{"compound": "Zr₂Ni₃Pt₃", "space_group": "Pmmm", "method": "r²SCAN", "real part ε_1 of the complex permittivity for 633 nm light": 17, "imaginary permittivity ε″ at 633 nm": 40}
{"compound": "Hf₂VNi", "space_group": "P4/mmm", "method": "r²SCAN", "magnetic moment per atom [Bohr magnetons per atom]": 0.00}
{"compound": "CaAl2As2", "space_group": "R-3m", "method": "r²SCAN", "electron effective mass for density of states calculations [m_e]": 1.4, "effective density of states in the conduction band at room temperature [cm^-3]": 4.3e+19, "spacing of the two lowest CBs [eV]": 0.25, "hole effective mass m_p* [m_e]": 0.22, "m_dh* [m_e]": 0.29, "N_V (300 K) [cm^-3]": 4e+18}
{"compound": "C18H18S4", "space_group": "P21/c", "method": "r²SCAN+rVV10", "mean Bader effective charge Q_B of C [e]": -0.09, "mean Bader effective charge Q_B of H [e]": 0.05, "mean Bader effective charge Q_B of S [e]": 0.15}
{"compound": "La₃YRu₈P₈", "space_group": "P4/mmm", "method": "r²SCAN", "minimum ruthenium–phosphorus bond distance d_min [Å]": 2.32, "minimum yttrium–phosphorus bond distance d_min [Å]": 3.10, "minimum lanthanum–phosphorus bond distance d_min [Å]": 3.25}
{"compound": "Ca₃Zn₂Sn₇", "space_group": "P2/m", "method": "r²SCAN", "real part ε_1 of the complex permittivity for 633 nm light": -9.1, "imaginary permittivity ε″ at 633 nm": 20}
{"compound": "Sr₂CuAgSb₂", "space_group": "P-6m2", "method": "HSE06", "calculated band gap E_g [eV]": 0.41}
{"compound": "NdOsO4", "space_group": "Pna21", "method": "r²SCAN", "hole eff. mass (c direction) [m_e]": 3.1, "hole effective mass along the b axis [m_e]": 4.2, "hole mass along the a-axis [m_e]": 14}
{"compound": "Ti₂SnO₆", "space_group": "P-31m", "method": "r²SCAN", "mean Bader effective charge Q_B of Ti [e]": 2.35, "mean Bader effective charge Q_B of Sn [e]": 2.64, "mean Bader effective charge Q_B of O [e]": -1.22}
{"compound": "Ba3Al2Sn3", "space_group": "Cmcm", "method": "r²SCAN", "atomic volume [Å³/atom]": 33.2}
{"compound": "Sc₈C₃ON₃", "space_group": "R-3m", "method": "r²SCAN", "carbon electric field gradient (V_zz) [×10²¹ V/m²]": 0.84, "(V_xx − V_yy)/V_zz at the C site": 0.13, "oxygen electric field gradient (V_zz) [×10²¹ V/m²]": 0.81, "(V_xx − V_yy)/V_zz at the O site": 0.00, "magnitude of e²qQ/h at the O site [MHz]": 0.500, "highest NQR transition frequency for O [MHz]": 0.150}
{"compound": "BaSr2CaCl8", "space_group": "Pmmm", "method": "r²SCAN+rVV10", "electron effective mass along b [m_e]": 0.79, "effective mass of electrons along the crystallographic a axis [m_e]": 0.88, "m_e* along c [m_e]": 0.93}
{"compound": "Sr₃Ni₆Sb₄P₂", "space_group": "Immm", "method": "r²SCAN", "density of states at the Fermi level [per eV per atom]": 0.63}
{"compound": "CsSc₂F₇", "space_group": "Cmmm", "method": "HSE06", "calculated minimum direct energy gap [eV]": 8.20, "calculated energy gap including spin-orbit interaction [eV]": 7.92}
{"compound": "magnesium titanium trioxide", "space_group": "P-1", "method": "HSE06", "calculated band gap E_g [eV]": 5.25, "measured": "MgTiO3 (geikielite, R-3): band gap 3.7 eV"}
{"compound": "NiCu₄Zn₅", "space_group": "P4/mmm", "method": "r²SCAN", "ε_2^inter(0.5 eV)": 65, "ε_2^inter(0.75 eV)": 26, "ε_2^inter(1 eV)": 15, "ε_2^inter(1.25 eV)": 8.4, "ε_2^inter(1.5 eV)": 6.1, "ε_2^inter(2 eV)": 4.8}
{"compound": "K₂AsP₂", "space_group": "Fmmm", "method": "r²SCAN+rVV10 shifted to the HSE06 gap", "calculated energy difference ΔE (absorption onset minus band gap) [eV]": 0.21, "photon energy at which the direct absorption coefficient reaches 10 μm⁻¹ [eV]": 1.81, "α_direct at λ = 589 nm [per μm]": 27, "η_max of an ideal 0.5 μm thick solar cell (direct transitions only) [%]": 26.9}
{"compound": "Ce₂H₂I₃Cl", "space_group": "P3m1", "method": "r²SCAN+rVV10", "mean Bader atomic volume of cerium [Å³]": 19.9, "mean Bader atomic volume of hydrogen [Å³]": 8.6, "mean Bader atomic volume of iodine [Å³]": 43.0, "mean Bader atomic volume of chlorine [Å³]": 31.2}
{"compound": "Sc₂Mg₃", "space_group": "P4/mmm", "method": "r²SCAN", "volume dependence of the magnetic moment, ∂ln m/∂ln V": 0.79, "bulk modulus of elasticity [GPa]": 48.7}
{"compound": "LaNiRhB₂C", "space_group": "I-4m2", "method": "r²SCAN", "magnitude of e²qQ/h at the Ni site [MHz]": 17.3, "highest NQR transition frequency for Ni [MHz]": 8.65, "rhodium electric field gradient (V_zz) [×10²¹ V/m²]": 12.6, "(V_xx − V_yy)/V_zz at the Rh site": 0.00, "boron electric field gradient (V_zz) [×10²¹ V/m²]": -1.38, "(V_xx − V_yy)/V_zz at the B site": 0.21}
{"compound": "Ce₄N₂Se₃", "space_group": "Pnma", "method": "r²SCAN", "formation energy per atom [eV/atom]": -2.08}
{"compound": "ScIrAl₂", "space_group": "Cmcm", "method": "r²SCAN", "mean Bader atomic volume of scandium [Å³]": 11.4, "mean Bader atomic volume of iridium [Å³]": 36.2, "mean Bader atomic volume of aluminum [Å³]": 10.6}
{"compound": "Rb₂PuTa₃O₁₂", "space_group": "R-3m", "method": "r²SCAN+U", "minimum tantalum–oxygen bond distance d_min [Å]": 1.95, "minimum plutonium–oxygen bond distance d_min [Å]": 1.99, "minimum rubidium–oxygen bond distance d_min [Å]": 3.14}
{"compound": "In4SbSe3", "space_group": "I4/mmm", "method": "r²SCAN+rVV10", "reflectivity for light of wavelength 450 nm [%]": 44, "reflectivity for light of wavelength 550 nm [%]": 36, "reflectivity for light of wavelength 633 nm [%]": 37, "reflectivity for light of wavelength 650 nm [%]": 36}
{"compound": "Cs₂TlNi₂F₇", "space_group": "I4/mmm", "method": "HSE06", "largest absolute integrated magnetization in any Ni atomic sphere [μ_B]": 1.75}
{"compound": "Nb6PtSb", "space_group": "Pm-3", "method": "r²SCAN", "Nb 4d PDOS at E_F (states/eV/Nb atom)": 1.50, "Pt 5d PDOS at E_F (states/eV/Pt atom)": 0.79, "Sb 5s PDOS at E_F (states/eV/Sb atom)": 0.039, "Sb 5p PDOS at E_F (states/eV/Sb atom)": 0.30}
{"compound": "AcUHfO₆", "space_group": "P-31c", "method": "r²SCAN+U shifted to the HSE06 gap", "refractive index at 589 nm (E ⊥ c)": 2.03, "refractive index n_c at 589 nm": 1.90}
{"compound": "BaSrS₂", "space_group": "P4/nmm", "method": "r²SCAN+rVV10 shifted to the HSE06 gap", "photon energy at which the direct absorption coefficient reaches 1 μm⁻¹ [eV]": 3.30, "calculated energy difference ΔE (absorption onset minus band gap) [eV]": 0.13, "photon energy at which the direct absorption coefficient reaches 10 μm⁻¹ [eV]": 3.79, "α_direct at λ = 589 nm [per μm]": 0.00, "η_max of an ideal 0.5 μm thick solar cell (direct transitions only) [%]": 2.2}
{"compound": "RbLiOsCl6", "space_group": "P312", "method": "r²SCAN+rVV10", "depth of the other spin channel's band edge below the valence band maximum [eV]": 0.51, "spin splitting between the conduction band edges [eV]": 1.90}
{"compound": "Rh₂Al", "space_group": "Cmcm", "method": "r²SCAN", "spectral width of the indefinite-permittivity range [eV]": 0.00, "avg. Im ε_inter for λ from 800 to 2500 nm": 54}
{"compound": "Ti₆PtAu", "space_group": "Pm-3", "method": "r²SCAN", "mean Bader effective charge Q_B of Ti [e]": 0.89, "mean Bader effective charge Q_B of Pt [e]": -2.82, "mean Bader effective charge Q_B of Au [e]": -2.50}
{"compound": "Zr13Bi3", "space_group": "Amm2", "method": "r²SCAN", "D(E_F) with spin-orbit interaction [per eV per atom]": 0.99}